First-principles data

tetragonal Ta2W2Mo (space group No. 107) | optB86b-vdW | formation energy from the elements -0.13 eV/atom
rhombohedral PdPbF6 (space group No. 148), +2% (0001) biaxial strain | HSE06 (remark: doubtful: it relaxed to a cell whose proportions differ from the given one's by over 8%) | average volume per atom 18.8 Å³/atom
trigonal Ga2BAs3 (space group No. 156) | revTPSS (remark: doubtful: it includes the strain energy of another functional's geometry) | formation energy from the elements -0.03 eV/atom
monoclinic Ca2MgTeO6 (space group No. 12) | r²SCAN | static εr 15.9
Na3Ag3Sb2 (space group R-3m) | HSE06 | calculated smallest direct gap 1.078 eV
tetragonal ZrSiO4 (space group No. 141), +1.5% (110) biaxial strain | r²SCAN | E(ε) − E(0) 4.988 meV/atom | average in-plane normal stress (+ tensile, − compressive) 4.820 GPa
tetragonal MgSO4 (space group No. 82), +1% uniaxial deformation along [001], cell otherwise fixed | GGA-PBEsol | E(ε) − E(0) -0.090 meV/atom | uniaxial stress (tension positive) 0.233 GPa
trigonal Cs2Sn2PSb (space group No. 156) | GGA-PBEsol | calculated smallest direct gap 0.533 eV
Y2CuZnAs2O2 (space group P-4m2), +0.8% biaxial strain in the (110) plane | GGA-PBEsol | average volume per atom 16.5 Å³/atom
triclinic H2GaBr5 (space group No. 1) | HSE06+D3(BJ) | calculated band-gap energy 4.70 eV
hexagonal ScCd2 (space group No. 191) | r²SCAN | compression modulus 70 GPa
tetragonal PdIn2 (space group No. 140), +0.8% (100) biaxial strain | optB88-vdW | density of states within about 0.2 eV of the Fermi energy 0.382 states/eV per atom
orthorhombic Mo2Pb3Sb (space group No. 42) | HISS | lowest zone-center optical phonon frequency (negative if imaginary) 75.71 cm⁻¹
cubic Pt2CuAl (space group No. 225) | PET-MAD-S 1.6 (machine-learned potential) | lowest zone-center optical phonon frequency (negative if imaginary) 110.0 cm⁻¹
monoclinic Pt6SiGe3 (space group No. 12) | GGA-PBEsol | polycrystalline longitudinal sound velocity 4.291 km s⁻¹ | transverse wave speed cT in a polycrystalline solid 1.963 km s⁻¹ | Debye temperature from elastic wave velocities 263.3 K
AgCuGa2Te3S (space group Cm) | r²SCAN (remark: doubtful: the gap is so narrow that the bands may be crossed or inverted) | calculated band-gap energy 0.10 eV